Sc2Ni (Fd-3m)
functional: r²SCAN+rVV10
net moment: 0.00 μB per atom

CsCuZrS3 (Cmcm)
functional: r²SCAN+rVV10
net moment: 0.00 μB per atom

Ti2Ge (P6_3/mmc)
functional: r²SCAN+rVV10
net moment: 0.00 μB per atom

AuAg2Hf2 (Cmcm)
functional: r2SCAN meta-GGA
remark: the magnetic order is undecided
net moment: 0.27 μB per atom

Ir3Te2Se6 (R-3)
functional: r2SCAN meta-GGA
net moment: 0.00 μB per atom

Sn2La4I3 (P-3m1)
functional: vdW-DF-cx
net moment: 0.00 μB per atom

Zr9LaO20 (P1)
functional: r2SCAN meta-GGA
remark: the magnetic order is undecided
net moment: 0.03 μB per atom

cubic PbCsF3
functional: r²SCAN+rVV10
net moment: 0.00 μB per atom

PtPa2 (Fmmm)
functional: r2SCAN meta-GGA
net moment: 0.00 μB per atom

HgNb6Te8 (P-3)
functional: r²SCAN+rVV10
net moment: 0.00 μB per atom

La5AgSe8 (I-4)
functional: r²SCAN+rVV10
net moment: 0.00 μB per atom

Ga2TeSe2 (I4_1md)
functional: r²SCANh
net moment: 0.00 μB per atom